[PET-MAD-S 1.6 (machine-learned potential)] tetragonal CsNaPb2Br6 in P4/mmm, pressure: 3 GPa: atomic volume = 36.6 A^3/atom
[DFT (PBEsol)] trigonal Sc3BN4 in P3m1: atomic volume = 12.3 A^3/atom
[PET-OMAD-S (machine-learned potential)] trigonal In6P2As3Sb in P3m1, under biaxial strain of +1% in the (0001) plane: atomic volume = 22.8 A^3/atom
[PET-MAD-S 1.6 (machine-learned potential)] monoclinic In6GaAlN8 in Pm, pressure: 3 GPa: atomic volume = 14.1 A^3/atom